First-principles data

crystal & symmetry & functional & result \\
\hline
Nb2V4Zn3C3 & C2/c & r2SCAN & formation energy from the elements -0.5 eV/atom \\
Sr2CuO2(CO3) & I-42m & r²SCAN+U & average Bader charge of Sr 1.63 e; average Bader charge of Cu 1.10 e; average Bader charge of C 2.36 e; average Bader charge of O -1.34 e \\
Y3GeSe2 & P-3m1 & r2SCAN & absorption cross section per unit volume of a small sphere in water from 400 to 700 nm 17 μm²/μm³; absorption cross section per unit volume of a small sphere in water from 700 to 1350 nm 13 μm²/μm³ \\
La2NiSb & Pnma & r²SCAN+rVV10 & resistivity–mean free path product along the worst axis 213 ×10⁻¹⁶ Ω m² \\
Cs5AsP4S12 & P42/m & r²SCAN+rVV10 & Vzz(As) 2.76 ×10²¹ V/m²; ηQ(As) 0.68; absolute value of eQV_zz/h at the arsenic nucleus 20.7 MHz; maximum arsenic nuclear quadrupole resonance (NQR) frequency 11.1 MHz \\
Ac2PuN4 & I4/mmm & r2SCAN & absorption cross section per unit volume of a small sphere in water from 400 to 700 nm 5.4 μm²/μm³; absorption cross section per unit volume of a small sphere in water from 700 to 1350 nm 3.6 μm²/μm³ \\
Sc4COS2 & P2/m & r2SCAN & average Bader charge of Sc 1.70 e; average Bader charge of C -2.29 e; average Bader charge of O -1.55 e; average Bader charge of S -1.48 e \\
La3Fe3Ga & Cmcm & r2SCAN & density of states at the Fermi energy 0.68 per eV per atom \\